PBEsol run on barium monosilicide (BaSi) [No. 63] finished: longest Ba–X distance (X = first-shell neighbor) = 4.144 Å
PBE run on ordered Ba0.5Sr0.5FCl [No. 74], +0.5% [010] uniaxial strain finished: longest Ba–X distance (X = first-shell neighbor) = 2.679 Å, average lateral strain = -0.159 %
r²SCAN run on ordered Ba0.5Sr0.5Sn0.75Si1.25 [No. 8], -3% equibiaxial strain in (001) finished: longest Ba–X distance (X = first-shell neighbor) = 3.547 Å, strain component in the direction normal to (001) = 3.468 %
PBE run on BaTiO3 [Amm2], -1% biaxial strain in the (001) plane finished: longest Ba–X distance (X = first-shell neighbor) = 3.067 Å, strain component in the direction normal to (001) = 0.573 %
r²SCAN run on ordered Ba0.5Ca0.5TiO3 [No. 38], -1% equibiaxial strain in (001) finished: longest Ba–X distance (X = first-shell neighbor) = 2.888 Å, strain component in the direction normal to (001) = 0.662 %